Calculated properties

Within DFT (r2SCAN), V4O2HF7 (No. 1) is found to have a mean bond length at the H site for 2-fold coordination of 1.816 Å.